According to PBEsol, Zr3HgO (Pm-3m) has a volume per atom of 17.3 Å^3/atom.